First-principles data

According to HSE, K4Na3AgO4 (space group No. 121) (remark: doubtful: it includes the strain energy of another functional's geometry) has an E_mix (ref. KNaO and KAgO, both P4/nmm) of -5.154 meV atom⁻¹.